Calculated properties

Within TM, a tellurium-for-antimony substitution (site 2 of 4) in triclinic AlIn5As2Sb4 [P1, triclinic] (1-in-12 replacement) (remark: doubtful: it includes the strain energy of another functional's geometry) is found to have a substitution energy of -0.1 eV.

The (11-20) surface of BaPdGe2 [R-3m] (8.6 Å film) was studied in WC (remark: doubtful), where its density of states within about 0.2 eV of the Fermi level equals 0.593 states/eV per atom.

Within PBEsol, tetragonal Pb4GeTe5 [I4, tetragonal] is found to have a volume of 32 Å³ per atom.

A two-dimensional structure of monoclinic ordered HfSSe0.6Te0.4 [Cm, monoclinic] (2-layer stack) was studied in r²SCAN, where its ionization potential equals 5.2 eV.

the tetragonal Al2Cu3Au(001) surface [I41/amd, tetragonal] (slab thickness = 17.2 Å) was studied in r²SCAN+rVV10, where its surface energy equals 2.0 J/m².

Within HSE03, the (100) surface of In4AlP4As [I-4m2] (8.3 Å film) is found to have a calculated band gap of 1.6 eV.

A carbon-for-phosphorus substitution (next to 3 Al and 1 Ga) in monoclinic ordered Ga2.5Al1.5N3P [Cm, monoclinic] (1-in-4 replacement) was studied in PET-OMat-S (machine-learned potential), where its substitution energy equals 0.5 eV.

A thallium-for-indium substitution in orthorhombic MnIn2TeO8 [Cmmm, orthorhombic] (with 12.5% thallium) was studied in PBEsol, where its calculated widest gap near the Fermi level equals 0.255 eV and its calculated gap between filled and empty levels equals 0.255 eV.

Within PET-MAD-S 1.6 (machine-learned potential), Na5AuBr4 [C2/m] is found to have a shear modulus (Hill average) of 11.85 GPa, a Young's modulus (Hill average) of 30.00 GPa, a highest zone-centre vibration of the computed cell of 176.6 cm⁻¹, a Poisson's ratio (Hill average) of 0.266, a longitudinal speed of sound in a polycrystal of 3.055 km/s and a transverse speed of sound in a polycrystal of 1.725 km/s.

A neutral vanadium-on-palladium antisite in tetragonal PdPt6V [P4/mmm, tetragonal] (32-atom host supercell) was studied in r²SCAN (remark: doubtful), where its net spin moment of the cell equals 3.157 μB and its largest spin moment on one atom equals 1.366 μB.

Within HISS, the tetragonal AuZr8(101) surface [I4/mmm, tetragonal] (slab thickness = 11.6 Å) is found to have a density of states within about 0.2 eV of the Fermi level of 0.854 states/eV per atom.

Within r²SCAN, the orthorhombic Pd5Co(100) surface [Cmmm, orthorhombic] (slab thickness = 5.7 Å) is found to have a surface energy of 1.8 J/m².

Within r²SCAN, a silicon-for-oxygen substitution (next to 1 Al and 2 W) in orthorhombic AlWO4 [Cmmm, orthorhombic] (with 6.25% silicon) is found to have a lattice constant a of 6.470 Å, a lattice constant b of 6.890 Å, a lattice constant c of 2.759 Å, a mean distance from the doped site to its 3 nearest neighbours of 1.834 Å and a change in volume per atom of 3.506 %.

Within PET-OMat-S (machine-learned potential), orthorhombic ordered EuSe0.5S1.5 [Imm2, orthorhombic] is found to have a volume of 25 Å³ per atom.

W substituting for Pb in PbSe2 [I4/mcm] (1 in 8) was studied in r²SCAN (remark: doubtful: it includes the strain energy of another functional's geometry), where its substitution energy equals 3.4 eV.

The (100) surface of AuCu2SiS4 [I-42m] (5.4 Å film) was studied in PBEsol, where its density of states within about 0.2 eV of the Fermi level equals 0.823 states/eV per atom.

rhombohedral MnCoCa3O6 [R-3c, rhombohedral] was studied in r²SCAN, where its reflectance at 589 nm equals 19.82 %, its refractive index at 589 nm equals 2.583, its extinction coefficient at 589 nm equals 0.222, its refractive index at 193 nm equals 1.917 and its extinction coefficient at 193 nm equals 0.975.

Within PBEsol, the tetragonal Zn4Rh5Si(101) surface [P4/mmm, tetragonal] (slab thickness = 11.6 Å) is found to have a work function of 4.3 eV.

the orthorhombic PtCoFe2B2(110) surface [Fmm2, orthorhombic] (slab thickness = 5.5 Å) was studied in r²SCAN, where its surface energy equals 2.2 J/m².

Within HSE06, the tetragonal CuIr8(100) surface [I4/mmm, tetragonal] (slab thickness = 12.1 Å) (remark: doubtful: it includes the strain energy of another functional's geometry) is found to have a surface energy of 3.2 J/m².

Within BEEF-vdW, the (100) surface of Zr2MoN3 [C2/m] (11.4 Å film) is found to have a density of states within about 0.2 eV of the Fermi level of 0.384 states/eV per atom.

Within HISS, a silver-for-platinum substitution (next to 12 Pt) in tetragonal Pt4Mo [I4/mmm, tetragonal] (with 5% silver) is found to have a density of states within about 0.4 eV of the Fermi level of 0.609 states/eV per atom.

Within r²SCAN, tetragonal ordered Rb0.5Na0.5MgBi [P4mm, tetragonal] is found to have an elastic constant C44 of 6.42 GPa, a Poisson's ratio (Hill average) of 0.248, a longitudinal speed of sound in a polycrystal of 2.567 km/s, a transverse speed of sound in a polycrystal of 1.486 km/s and an elastic Debye temperature of 151.8 K.

Within PBEsol, monoclinic ordered AgGa2AsSe0.5S1.5 [C2, monoclinic] is found to have a volume of 22 Å³ per atom.

An aluminum-for-gallium substitution (10-fold site) in tetragonal Ga6Zn2Ba [P4/mmm, tetragonal] (1-in-24 replacement) was studied in PBEsol, where its substitution energy equals -0.1 eV.

Within SCAN+rVV10, monoclinic HgPb2S3 [C2/m, monoclinic] (remark: doubtful: it includes the strain energy of another functional's geometry) is found to have an energy of formation of -0.4 eV per atom.

A neutral S interstitial in K2HSBr [P21/m] (40-atom cell, from the pure elements) was studied in LDA (remark: doubtful: it includes the strain energy of another functional's geometry), where its defect formation energy equals 0.3 eV.

Within LDA, monoclinic ordered Cd0.4Hg0.2Zn0.4S [Cm, monoclinic] is found to have a calculated smallest direct gap of 0.660 eV.

Within B3LYP, rhombohedral Ru3Ti2Sb2 [R3m, rhombohedral] is found to have a calculated widest gap near the Fermi level of 1.507 eV and a calculated gap between filled and empty levels of 1.507 eV.

the rhombohedral ThSrCl6(10-10) surface [R-3, rhombohedral] (slab thickness = 5.9 Å) was studied in PBEsol, where its surface energy equals 0.1 J/m².

Within r²SCAN, an arsenic-for-oxygen substitution (site 2 of 3) in monoclinic Ba6O5F [C2/m, monoclinic] (1-in-15 replacement) is found to have a lattice constant a of 6.918 Å, a lattice constant b of 11.93 Å, a lattice constant c of 6.879 Å, a mean distance from the doped site to its 6 nearest neighbours of 3.020 Å and a change in volume per atom of 4.911 %.

Within HISS, the monoclinic NiPt3W(110) surface [C2/c, monoclinic] (slab thickness = 8.4 Å) is found to have a work function of 5.2 eV.